First-principles data

When SrHgTc2O8 (P-3m1) is calculated with r²SCAN+rVV10, the electron density-of-states effective mass is 3.2 m_0, the conduction-band effective DOS at room temperature is 1.5e+20 per cm³, the energy separation to the next conduction band is 0.00 eV, the mh* is 3.2 m_0, the effective hole mass for density of states calculations is 2.6 m_0 and the effective density of states in the valence band at room temperature is 1.1e+20 per cm³.

When PtAsS4 (#12) is calculated with r²SCAN+rVV10, the unscreened Drude plasma energy is 1.94 eV, the smallest principal Drude plasma energy ħω_p is 0.94 eV, the lowest bulk plasmon energy is 21.22 eV, the interband absorption edge is 0.61 eV, the solar absorptance αs (opaque) is 64 % and the luminous transmittance T_lum for a 10 nm thin film is 47 %.

We ran r²SCAN+rVV10 on C12H15ClO3 (P21) and found that its electron density-of-states effective mass is 6.9 m_0, its conduction-band effective DOS at room temperature is 4.5e+20 per cm³, its energy separation to the next conduction band is 0.00 eV, its mh* is 5.3 m_0, its effective hole mass for density of states calculations is 6.7 m_0 and its effective density of states in the valence band at room temperature is 4.4e+20 per cm³.

When C8H16Au2N8Pt (#2) is calculated with r²SCAN+rVV10, the occupation n_5d per Pt atom is 8.5, the occupied Pt 5d band center relative to the valence band maximum is -2.76 eV, the occupation n_5d per Au atom is 9.5, the occupied Au 5d band center relative to the valence band maximum is -3.88 eV, the occupation n_2p per C atom is 2.7 and the occupied C 2p band center relative to the valence band maximum is -5.97 eV.